Calculated properties

Compound & Space group & System & Method & Result \\
\hline
Lu$_{3}$C & Immm, #71 & - & PBEsol+SOC & density of states within about 0.2 eV of the Fermi level 1.093 states/eV per atom \\
OsPdP & F-43m & - & r2SCAN & density of states within about 0.2 eV of the Fermi level 0.356 states/eV per atom; mean Fermi velocity 8.504 10⁵ m/s \\
AgTi & P$\bar{6}$m2, #187 & - & r2SCAN+rVV10 & density of states within about 0.2 eV of the Fermi level 0.673 states/eV per atom \\
MnP-type platinum monosilicide & - & shear strain of +4.5% between the [010] and [100] directions & mTASK & density of states within about 0.2 eV of the Fermi level 0.213 states/eV per atom \\